{"compound": "Y3Sc2Ga3O12", "space_group": "P31m", "method": "DFT-r2SCAN", "volume per atom [A^3/atom]": 12}
{"compound": "K4F3", "space_group": "#166", "method": "DFT-r2SCAN", "volume per atom [A^3/atom]": 24}
{"compound": "Ba2La2GeS3", "space_group": "#51", "method": "DFT-PBEsol", "volume per atom [A^3/atom]": 29}
{"compound": "BaIr2GaAl", "space_group": "#129", "method": "r²SCAN+rVV10", "volume per atom [A^3/atom]": 21}